Simulation summary

[hybrid DFT (HSE06)] Mg6 Pt1 Rh2 [P-3m1], copper substituting for rhodium, 1 in 8: substitution energy E_sub = 1.66 eV
[DFT (r2SCAN)] Ag2 Be1 Ge1 S4 [I-4], bismuth substituting for germanium, 1 in 4: substitution energy E_sub = 1.65 eV
[DFT (PBEsol)] Al1 As1 In3 Sb3 [Amm2], silicon substituting for aluminum, 1 in 4 (remark: doubtful: it includes the strain energy of another functional's geometry): substitution energy E_sub = 1.22 eV
[DFT (r2SCAN)] rocksalt indium arsenide, lead substituting for indium, 1 in 16 (remark: doubtful): substitution energy E_sub = 0.12 eV